First-principles data

clean Ru(0001) surface, ethanol adsorbed, surface cell area 1.01 nm² by r2SCAN+rVV10 → minimum interatomic distance between O of the adsorbed molecule and Ru of the substrate surface 2.25 Å, net Bader charge of the adsorbed molecule 0.02 e